With DFT-HSE06, we obtain for Ba2InGaO5(011) (Imma, orthorhombic) (top layer a half-occupied layer of In, then O, from the bulk band edges) an electron affinity of 1.46 eV.

Calculations on LiInNb3Cl9(001) (P-1, triclinic) (top layer In, then Cl, from the bulk band edges) with DFT-HSE06 yield an ionization energy of 5.18 eV.